DFT results

rev-vdW-DF2 run on dissociation of adsorbed Ru(CH₂C(CH)CH₂) into adsorbed Ru and adsorbed CH₂C(CH)CH₂ on Al/Ru-terminated RuAl(110) (remark: this method missed its lab check; the barrier may be far too high, as the path may not begin at the reactant's lowest pose) finished: E_TS − E_IS, with the adsorbed reactant as initial state = 1.03 eV
rev-vdW-DF2 run on SiH₂I₂* → SiHI₂* + H* on F-precovered, Si-terminated tetragonal MoSi₂(112) (14.5 F/nm²), slab area 1.24 × 10⁻¹⁴ cm² per cell (remark: this method missed its lab check on clean surfaces' barriers; the surface itself rearranges; an adsorbed state may be short-lived; the layer has a lower arrangement that the search missed; the layer rearranges into a higher form than its reference, and a lower one may exist; may include a further rebuilding of the surface) finished: E_TS − E_IS, with the adsorbed reactant as initial state = 1.27 eV